First-principles data

PBEsol run on lanthanum monogermanide (LaGe) (Pnma) finished: mean linear thermal expansion at 300 K in the full quasi-harmonic approximation by PBEsol = 11.6 10⁻⁶/K, share of the positive part of the expansion at 300 K that modes with a negative Grüneisen parameter cancel, by PBEsol = 0.00 %
PBEsol run on Ti3V2Si3 (P63/mcm) finished: mean linear thermal expansion at 300 K in the full quasi-harmonic approximation by PBEsol = 7.4 10⁻⁶/K, share of the positive part of the expansion at 300 K that modes with a negative Grüneisen parameter cancel, by PBEsol = 0.00 %, lowest thermal expansion in any direction at 300 K by PBEsol = 5.6 10⁻⁶/K, highest thermal expansion in any direction at 300 K by PBEsol = 10.2 10⁻⁶/K